non-resonant production of the Ga⁺/F⁻ ion pair by electron impact on gaseous GaF; B2GP-PLYP-D3(BJ)//ωB97X-D3(BJ) (remark: not checked against measurements); 0 K thermochemical threshold energy 8.57 eV
atomic krypton (one atom) on free-standing perfect graphene; HSE06-D3(BJ) on r2SCAN+rVV10 geometries (remark: r2SCAN+rVV10 missed its lab check on the few such cases measured); ΔE_ads in the physisorption well (negative when bound) -0.137 eV